Within r2SCAN molecular dynamics, a recoiling O atom in HfO2 (monoclinic baddeleyite structure, axes a < b < c, β = 99°, bonded to 4 Hf, 192-atom cell at 0 K, kicked about 3° off the line of one of its bonds, away from that neighbour, 43° from pointing at a bonded neighbour, 129° from the c axis, on a line that passes 0.9 Å from the O atom 3.7 Å ahead) is found to have a maximum PKA displacement at a recoil energy of 32.6 eV of 5.24 angstrom and a maximum PKA displacement at a recoil energy of 35.7 eV of 5.45 angstrom.
Within r2SCAN molecular dynamics, a recoiling P atom in InP [F-43m] (bonded to 4 In, 144-atom cell at 0 K, kicked about 3° off [111], 68° from pointing at a bonded neighbour, on a line that passes 2.2 Å from the In atom 4.4 Å ahead) is found to have a maximum PKA displacement at a recoil energy of 6.91 eV of 2.53 angstrom, a maximum PKA displacement at a recoil energy of 8.29 eV of 2.89 angstrom, a maximum PKA displacement at a recoil energy of 9.09 eV of 3.85 angstrom and a maximum PKA displacement at a recoil energy of 9.95 eV of 5.25 angstrom.
The Sb primary knock-on atom (PKA) in gallium(III) antimonide [F-43m] (T = 0 K, N = 144 atoms, CN = 4 (Ga), PKA direction [-0.08 -1 -0.75], 33° off the PKA→Ga bond vector, impact parameter b = 0.7 Å to Sb 4.3 Å ahead) was studied in r2SCAN molecular dynamics, where its maximum PKA displacement at a recoil energy of 6.91 eV equals 1.81 angstrom, its maximum PKA displacement at a recoil energy of 8.29 eV equals 2.10 angstrom, its maximum PKA displacement at a recoil energy of 9.95 eV equals 2.39 angstrom, its maximum PKA displacement at a recoil energy of 11.9 eV equals 2.65 angstrom, its maximum PKA displacement at a recoil energy of 14.3 eV equals 2.90 angstrom and its maximum PKA displacement at a recoil energy of 15.7 eV equals 3.02 angstrom.
Within r2SCAN molecular dynamics, a recoiling W atom in WSe2 (2H polytype, bonded to 6 Se, 150-atom cell at 0 K, at r2SCAN+rVV10's lattice, kicked about 3° off [10-10], 65° from pointing at a bonded neighbour, on a line that passes 1.5 Å from the W atom 2.9 Å ahead) is found to have a maximum PKA displacement at a recoil energy of 6.91 eV of 1.03 angstrom, a maximum PKA displacement at a recoil energy of 11.9 eV of 1.82 angstrom, a maximum PKA displacement at a recoil energy of 14.3 eV of 1.92 angstrom, a maximum PKA displacement at a recoil energy of 17.2 eV of 2.03 angstrom, a maximum PKA displacement at a recoil energy of 20.6 eV of 2.16 angstrom and a maximum PKA displacement at a recoil energy of 24.8 eV of 2.42 angstrom.
The Si primary knock-on atom (PKA) in disilicon dinitride oxide (sinoite-type, a > b > c, 3 N + 1 O coordinated site, 200 atoms, T = 0 K, PKA direction [-1 0.3 -0.33], 23° off the closest bond, passing 0.6 Å from the O atom 1.5 Å ahead) was studied in r2SCAN molecular dynamics, where its maximum PKA displacement at a recoil energy of 35.7 eV equals 3.46 angstrom.
Within r2SCAN molecular dynamics, the Te primary knock-on atom (PKA) in antimony tritelluride (tetradymite structure, 6 bonded Sb neighbours, 140-atom simulation cell, 0 K, lattice from r2SCAN+rVV10, PKA velocity along [0.66 -1 0.34 -0.02], misaligned 48° from the nearest bond direction, straight-line closest approach 0.9 Å to the Te atom 4.2 Å downstream) is found to have a maximum PKA displacement at a recoil energy of 6.91 eV of 1.96 angstrom, a maximum PKA displacement at a recoil energy of 9.95 eV of 2.55 angstrom, a maximum PKA displacement at a recoil energy of 11.9 eV of 2.88 angstrom, a maximum PKA displacement at a recoil energy of 14.3 eV of 3.17 angstrom, a maximum PKA displacement at a recoil energy of 15.7 eV of 3.80 angstrom and a maximum PKA displacement at a recoil energy of 17.2 eV of 3.68 angstrom.
Within r2SCAN molecular dynamics, the Sb primary knock-on atom (PKA) in aluminium antimonide [F-43m] (struck atom bonded to 4 Al, 144 atoms per cell, 0 K, momentum transfer along [0.17 -1 0.01], 48° off the direction to a bonded atom, Al lying 4.8 Å downrange at a lateral offset of 1.8 Å) is found to have a maximum PKA displacement at a recoil energy of 6.91 eV of 1.95 angstrom, a maximum PKA displacement at a recoil energy of 8.29 eV of 2.33 angstrom, a maximum PKA displacement at a recoil energy of 9.95 eV of 3.06 angstrom, a maximum PKA displacement at a recoil energy of 11.9 eV of 3.60 angstrom, a maximum PKA displacement at a recoil energy of 13.1 eV of 3.87 angstrom and a maximum PKA displacement at a recoil energy of 14.3 eV of 4.55 angstrom.